Task: estimate the DFT (r2SCAN) result for ordered Zr0.75Ti0.25Zn (P4/mmm, #123).
Answer: average atomic basin volume of zirconium from Bader analysis 16.8 Å3, average atomic basin volume of titanium from Bader analysis 12.5 Å3 and average atomic basin volume of zinc from Bader analysis 19.4 Å3

Task: estimate the DFT (r2SCAN) result for Ca6PN2Br3 (C2/m).
Answer: average atomic basin volume of calcium from Bader analysis 13.8 Å3, average atomic basin volume of phosphorus from Bader analysis 36.0 Å3, average atomic basin volume of nitrogen from Bader analysis 22.6 Å3 and average atomic basin volume of bromine from Bader analysis 35.5 Å3

Task: estimate the r2SCAN+rVV10 shifted to the HSE06 gap result for LaAlSe3 (C2/m, #12).
Answer: computed absorption onset relative to the band gap 0.98 eV, direct absorption edge (α = 10 μm⁻¹) 3.36 eV, 589 nm absorption coefficient due to k-conserving transitions 0.00 per μm and theoretical maximum power conversion efficiency of a 0.5 μm thick solar cell from direct absorption 4.9 %

Task: estimate the DFT (r2SCAN) result for Ca2Ir2Sb (C2/c, #15).
Answer: DOS at EF 0.41 per eV per atom